Calculated properties

- Hf₀.₅Zr₀.₅O₂:La (Pca2₁, 6.25% cation-site substitution, 1.56% of O sites vacant for charge balance), coherent with the (001) plane of the polar phase at +1% biaxial strain, in its own most stable orientation, one SQS supercell (Hf₁₅Zr₁₅La₂O₆₃): r²SCAN+rVV10 (remark: not checked against measurements) energy above the polar Pca2_1 film -5.5 meV per formula unit
- tetragonal (P42/nmc) ZrO2, clamped to the polar phase's (111) plane at +1% biaxial strain, in its own lowest orientation: HSE06 on r²SCAN+rVV10 geometries (remark: the same calculation in r2SCAN+rVV10 missed its lab check) energy above the polar Pca2_1 film 30.7 meV per formula unit
- ZrO₂:Ba (Pca2₁, 3.12% cation-site substitution, 1.56% of O sites vacant for charge balance), coherent with the (001) plane of the polar phase at -3% biaxial strain, in its own most stable orientation, one SQS supercell (Zr₃₁BaO₆₃): LDA (remark: not checked against measurements) energy above the polar Pca2_1 film -60.6 meV per formula unit
- antipolar orthorhombic (Pbca) HfO2 with Ti on 6.25% of the cation sites, clamped to the polar phase's (001) plane at -3% biaxial strain, in its own lowest orientation, one quasi-random Hf30Ti2O64 cell: HSE06 on r²SCAN+rVV10 geometries (remark: not checked against measurements) energy above the polar Pca2_1 film -96.3 meV per formula unit